We ran MACE-MPA-0 (machine-learned potential) on Rb2Zn2OSe2 (C2/m) and found that its bulk modulus is 26 GPa.
When Mg<sub>4</sub>STe<sub>3</sub> (R3m) is calculated with PET-OMat-S (machine-learned potential), the bulk modulus is 37 GPa.
When In<sub>2</sub>GaAsSb<sub>2</sub> (P-4m2) is calculated with PET-MAD-S 1.6 (machine-learned potential), the bulk modulus is 48 GPa.
When VMo2P3 (R32) is calculated with DFT-PBEsol, the bulk modulus is 221 GPa.
When CsSrCO<sub>3</sub>F (P-6m2) is calculated with SevenNet-l3i5 (machine-learned potential), the bulk modulus is 43 GPa.
We ran DFT-HSE06 on Co2TaSi2 (I4/mmm) and found that its bulk modulus is 242 GPa.
When AgIn<sub>3</sub>As<sub>2</sub>Se<sub>2</sub> (P-4m2) is calculated with DFT-PBEsol, the bulk modulus is 55 GPa.
We ran DFT-PBEsol on BiInS<sub>2</sub> (R3m) and found that its bulk modulus is 35 GPa.